Task: estimate the r2SCAN ΔSCF on r2SCAN+rVV10 geometries result for a Br atom (bonded to Si, and to 2 Hf of the surface) of intact adsorbed SiBr4 on hydroxylated monoclinic HfO2(-111), with 2.3 terminal OH and 2.3 bridging OH per nm² (coverage 0.76 per nm²) (remark: its lab check passed, but had no case like this; partly dissociated, with a bond stretched by over 18%; at best metastable, as a reacted form is lower).
Answer: Br 3d5/2 BE (vs. E_vac of the adsorbate-free surface, one-point calibration to experiment) 73.72 eV